Simulation summary

Within HSE06-D3(BJ)//r2SCAN+rVV10, the etch step (*N)2(*NH)Si(CF3) + HF(g) + H2O(g) → (*N)2SiF(CF3) + *NH2 + H2O(g) (HF breaking the Si-N back bond (to *NH), with H2O as the proton's relay) on β-Si3N4(0001) with NH2 and NH coverages of 6.0 and 6.0 nm⁻² (A_cell = 1.50 nm²) (remark: r2SCAN+rVV10 missed its lab check on barriers; a lower path may exist; a proton is already shared or passed in the adsorbed state; the path runs on past a lower adduct) is found to have an E(TS) − E(adsorbed reactants) of 2.36 eV and an overall activation barrier including desorption (largest uphill energy difference from any state to a later one) of 2.68 eV. Within RPBE//r2SCAN+rVV10, the etch step (*O)2SiF2 + Cl2(g) → (*O)SiClF2 + *OCl (Cl2 breaking the Si-O back bond) on amorphous SiO2 with 4.1 F/nm² (initial bond lengths at one Si site: Si–F 1.56 and 1.58 Å, Si–O 1.60 and 1.61 Å, cell area 1.45 nm²) (remark: r2SCAN+rVV10 missed its lab check on barriers; a lower path may exist; one patch of a glass that a learned potential made; one site of one small amorphous model; the surface is metastable, as it has a lower form) is found to have a forward activation barrier starting from the adsorbed reactant of 2.28 eV, an energy of the TS referenced to the separated reactants of 2.66 eV, a reverse activation barrier, E_a,rev of 1.32 eV and an overall energy barrier (largest energy rise from any state to any later state) of 2.66 eV. Within HSE06-D3(BJ)//r2SCAN+rVV10 with a CCSD(T) cluster correction, the etch step (*GeH)(*Si)2Si(OH) + HF(g) + H2O(g) → (*GeH)(*Si)2SiF + H2O(g) + H2O(g) (HF replacing OH, with H2O as the proton's relay) on Si0.5Ge0.5(100) surface with OH on the Si atom and H on the Ge atom of every dimer, on alternating sides of the dimer row (attack on the 1.66 Å bond of Si, initial distances to O, Si, Si and Ge of 1.66, 2.35, 2.36 and 2.47 Å respectively, 1.22 nm² slab cell) (remark: r2SCAN+rVV10 missed its lab check on barriers; one random arrangement of the alloy; the saddle covers only part of the step) is found to have an E(TS) − E(adsorbed reactants) of 0.86 eV, a ΔE‡ measured from the separated reactants of -0.33 eV, a reverse activation energy relative to the adsorbed products of 0.83 eV and an overall activation barrier including desorption (largest uphill energy difference from any state to a later one) of 0.86 eV. Within HSE06-D3(BJ)//r2SCAN+rVV10, the etch step (*Si)3SiCl + H2O(g) → (*Si)3Si(OH) + HCl(g) (H2O replacing Cl) on Si(111):Cl (1 Cl per top Si) (A_cell = 1.15 nm²) (remark: r2SCAN+rVV10 missed its lab check on barriers) is found to have an E(TS) − E(adsorbed reactants) of 1.17 eV, a ΔE‡ measured from the separated reactants of 1.06 eV, a reverse activation energy relative to the adsorbed products of 1.12 eV and an overall activation barrier including desorption (largest uphill energy difference from any state to a later one) of 1.17 eV. Within HSE06-D3(BJ)//r2SCAN+rVV10, the reaction SiH2Br2(g) → SiH2Br* + Br* (dissociative adsorption) at the two atoms of one dimer (bare Ge and bare Ge) on otherwise H-covered Ge(001)-2×1 (2.56 nm² cell) (remark: r2SCAN+rVV10 missed its lab check on barriers; a barrierless path may exist) is found to have a surface reaction barrier from the adsorbed reactant, E_act of 0.16 eV, an apparent barrier referenced to separated reactants of -0.46 eV, a barrier for the reverse reaction of 1.52 eV and an overall activation energy, largest rise from any state to a later one of 0.16 eV. Within RPBE//r2SCAN+rVV10, the reaction O-H* + O-BCl2* → (O)2BCl* + HCl (later ligand exchange; following O-H* + BCl3 → O-BCl2* + HCl; the grafted B is bonded to two O of the surface) on hydroxylated monoclinic HfO2(001), with 7.6 bridging OH per nm² (1.06 nm² cell) (remark: r2SCAN+rVV10 missed its lab check on barriers; a lower path may exist; the initial surface has a lower form; the products lie above the transition state; the saddle covers only part of the step) is found to have an activation energy of 0.41 eV. The reaction Ga(C2H5)2* → GaC2H5* + H* + C2H4(g) (β-hydride elimination; the group's β H atom goes to a surface As atom that is two bonds from its site) at a threefold atom at the trench's edge and the dimer atom that it bears (Ga-H and As-Ga(C2H5)2) on β2 phase of the otherwise clean GaAs(001)-(2×4) surface (in-plane supercell area 2.55 nm²) was studied in HSE06-D3(BJ)//r2SCAN+rVV10 (remark: not checked against measurements), where its energy barrier measured from the start of the path equals 2.44 eV, its reverse activation energy from the adsorbed products equals 0.54 eV and its overall barrier height, largest energy difference between any state and a later, higher one, counting desorption equals 2.44 eV.